Simulation summary

PBEsol gives tetragonal Al4 Co2 Ni3 Ti1 [P4mm, No. 99] a bulk modulus of 181 GPa.
HSE06 gives cubic Ni3 W1 [Pm-3n, No. 223] a bulk modulus of 271 GPa.
PET-OMat-S (machine-learned potential) predicts that orthorhombic As1 Bi1 P1 Sb1 Sc4 [Imma, No. 74] has a bulk modulus of 73 GPa.
PET-MAD-S 1.6+D3(BJ) (machine-learned potential) gives monoclinic Al5 Ga2 In1 Se6 Te2 [Pm, No. 6] a bulk modulus of 31 GPa.
PET-MAD-S 1.6 (machine-learned potential) predicts that Mg3ZnN [Pm-3m] has a bulk modulus of 76 GPa.
PBEsol gives NbPtCu [P-6m2] a bulk modulus of 232 GPa.
PET-OMat-S (machine-learned potential) predicts that hexagonal La1 Ni3 Pt2 [P6/mmm, No. 191] has a bulk modulus of 146 GPa.
PET-MAD-S 1.6+D3(BJ) (machine-learned potential) gives triclinic Al3 Ga1 P4 S12 Se4 [P1, No. 1] a bulk modulus of 28 GPa.
PET-OMat-S (machine-learned potential) predicts that monoclinic Al1 Ga3 In1 Sb5 [Cm, No. 8] has a bulk modulus of 42 GPa.
SevenNet-0 (machine-learned potential) gives hexagonal Co3 Ge1 Sc2 [P63/mmc, No. 194] a bulk modulus of 126 GPa.
MACE-MPA-0 (machine-learned potential) predicts that cubic C1 In2 Y6 [Fm-3m, No. 225] has a bulk modulus of 50 GPa.
PBEsol gives LiLuS2 [I41/amd] a bulk modulus of 63 GPa.